First-principles data

TlGeGaF6 (P3)
functional: TASK
electron effective mass: 1.11 m_e